Computed values

compound	symmetry	case	method	IP [eV]
MgCd4Se2Te3	Cm	(010) surface, 4.5 Å film	DFT-HSE06	6.17
SrSnS2	Pmn21	(100) surface, 8.3 Å film	WC	4.42